Simulation summary

Calculations on fluorine in an interstitial position in YGdO2 [#194] with DFT (r2SCAN) yield a change in total magnetic moment of the cell on adding one F atom of 1 μ_B. With DFT (r2SCAN), we obtain for fluorine in an interstitial position in TiHfC2 [#166] a change in total magnetic moment of the cell on adding one F atom of 0.00 μ_B.